Simulation summary

At the HSE03 level, Li$_{4}$In$_{3}$Ga [P4/mmm] (on the lattice of Mg4In3Ga) shows a calculated band gap of 0.00 eV.